{"compound": "Hf₆FeGa₂", "space_group": "P6̄2m", "method": "r2SCAN meta-GGA", "magnetic moment [μB per atom]": 0.00}